First-principles data

| Compound | Case | Method | Remark | Result |
|---|---|---|---|---|
| amorphous SiO2 with a methylated surface, used as a model of SiOCH, having 2.8 Si-CH3 and 1.4 OH per square nanometer | reaction O-H* + Ru(EtCp)2 → O-Ru(EtCp)* + EtCpH (Ru(EtCp)2 = bis(ethylcyclopentadienyl)ruthenium) at a full inhibitor layer of butyltrihydroxysilane (bound by Si(nBu)(OH)3 → SiC4H11O3* + H*; 2.8 per nm²), less one molecule per cell,, A = 1.45 nm², P = 10 Pa | transition-state theory on ωB97M-V//r2SCAN+rVV10 | not checked against measurements; one patch of a glass that a learned potential made; the slab may have a lower form; with estimated vibrations | log10 k_fwd (k_fwd in s⁻¹, adsorbed reactant) at 250 °C -14.4 |
| β-Si3N4(0001) with mixed OH/NH termination (6.0 and 6.0 groups per nm², respectively) | reaction O-H* + HfCpCl3 → O-HfCl3* + CpH (HfCpCl3 = trichloro(cyclopentadienyl)hafnium), A = 1.50 nm², P = 10 Pa | transition-state theory on optB88-vdW//r2SCAN+rVV10 | r2SCAN+rVV10 missed its lab check on sticking probabilities; includes a surface proton's move; the slab has a lower form; with estimated vibrations | log10 k_fwd (k_fwd in s⁻¹, adsorbed reactant) at 250 °C -2.0 |
| Ru(0001) + (2×2)-O_hcp at θ = 1/4 | reaction aniline → NHPh* + H* (by N-H scission, with the H going to the surface's O), A = 1.01 nm², P = 10 Pa | transition-state theory on rev-vdW-DF2//r2SCAN+rVV10 | this method missed its lab check on sticking probabilities; the saddle may be that of another motion; with estimated vibrations | log10 k_fwd (k_fwd in s⁻¹, adsorbed reactant) at 250 °C 4.8 |
| a-HfO2 (6.7 OH/nm²) | reaction [C2H3O2]* + HfCp(NMe2)3 → NMe2* + [C2H3O2]Hf(C5H5)(NMe2)2* (HfCp(NMe2)3 = (cyclopentadienyl)tris(dimethylamido)hafnium) at a full inhibitor layer of acetic acid (bound by AcOH + OH* → C2H3O2* + H2O; 6.7 per nm²), less one molecule per cell,, A = 1.19 nm², P = 10 Pa | transition-state theory on optB88-vdW//r2SCAN+rVV10 | not checked against measurements; one patch of a glass that a learned potential made; with estimated vibrations | log10 k_fwd (k_fwd in s⁻¹, adsorbed reactant) at 250 °C -16.8 |
| bare W(110) surface | reaction MeSH → CH3S* + H* (by C-H scission; MeSH = methanethiol), A = 1.13 nm², P = 10 Pa | transition-state theory on rev-vdW-DF2//r2SCAN+rVV10 | this method missed its lab check on sticking probabilities; with estimated vibrations | log10 k_fwd (k_fwd in s⁻¹, adsorbed reactant) at 250 °C 7.1 |
| bare Mo(110) surface | reaction SiH3(NiPr2) → SiH3* + NiPr2* (SiH3(NiPr2) = (diisopropylamino)silane), A = 1.12 nm², P = 10 Pa | transition-state theory on rev-vdW-DF2//r2SCAN+rVV10 | this method missed its lab check on sticking probabilities; with estimated vibrations | log10 k_fwd (k_fwd in s⁻¹, adsorbed reactant) at 250 °C 7.4 |
| a-Al2O3 (7.2 OH/nm²) | reaction MoCl5 → MoCl4* + Cl* at a full inhibitor layer of ethanol (bound by EtOH + OH* → C2H5O* + H2O; 5.4 per nm²), A = 1.11 nm², P = 10 Pa | transition-state theory on HSE06-D3(BJ)//r2SCAN+rVV10 | not checked against measurements; from a constrained structure, not a true saddle; one patch of a glass that a learned potential made; the slab has a lower form; the top may be a constrained point on the way into the layer; with estimated vibrations | log10 k_fwd (k_fwd in s⁻¹, adsorbed reactant) at 400 °C 5.6 |
| bare Cu(111) surface | reaction Hf(OtBu)4 → Hf(OtBu)3* + OtBu* (Hf(OtBu)4 = tetrakis(tert-butoxo)hafnium) at a full inhibitor layer of aniline (bound by aniline → C6H6N* + ½ H2; 5.4 per nm²), less one molecule per cell,, A = 1.48 nm², P = 10 Pa | transition-state theory on rev-vdW-DF2//r2SCAN+rVV10 | not checked against measurements; a surface atom is drawn up, over an unknown barrier; from a constrained structure, not a true saddle; the inhibitors move aside, over an unknown barrier; with estimated vibrations | log10 k_fwd (k_fwd in s⁻¹, adsorbed reactant) at 250 °C -26.4 |
| TiN(111), with a full layer of O in the places of the next N, and H on one O in three, carrying the product of Mo(CO)6 → Mo(CO)5* + CO | reaction Mo(CO)5* + H2 → MoH(CO)5* + H* (with that H on an atom that held the fragment), A = 0.93 nm², P = 10 Pa | transition-state theory on rev-vdW-DF2//r2SCAN+rVV10 | not checked against measurements; the precursor's own reaction is doubtful; the saddle may be that of another motion; with estimated vibrations | log10 k_fwd (k_fwd in s⁻¹, adsorbed reactant) at 250 °C 6.5 |